the reaction Ru(CO)5* → Ru(CO)4* + CO* on Ru(0001) precovered with 3.8 CO per nm² (1.59 nm² cell) was studied in optB88-vdW//rev-vdW-DF2 (remark: the same calculation in rev-vdW-DF2 missed its lab check on clean surfaces' barriers; the saddle is mainly another motion than the bond's breaking; the top lies below the separated reactants or products), where its transition-state energy referenced to the vapour-phase reactant equals -4.05 eV and its ETS(covered) − ETS(clean), both relative to the gas phase equals 0.26 eV.